Compound  Space group  System  Functional  Remark  Result
ZnWO$_4$  P2/c, #13  N incorporated on the O sublattice ($\mathrm{N_{O}}$) (2-fold site), 1/16 substitution  HSE06  doubtful  theoretical widest band gap in the vicinity of the Fermi level 1.869 eV
ordered Sn$_{0.25}$Ge$_{0.5}$Si$_{0.25}$O$_2$  P2, #3  -  GGA-PBEsol  -  a-axis lattice constant 4.372 angstrom; lattice parameter b 5.377 angstrom; unit-cell parameter c 4.851 angstrom
GaAl$_5$N$_6$  P31m, #157  Si incorporated on the N sublattice ($\mathrm{Si_{N}}$) (site 2 of 3), 1/18 substitution  mBJ  -  net μ$_{spin}$ per cell 1 μB; maximum site-projected spin moment 0.251 μB
Mn2NiAu  P4/mmm  (110) surface, 6.3 Å film  PET-OMat-S (machine-learned potential)  -  E$_{surf}$ 1.36 J m-2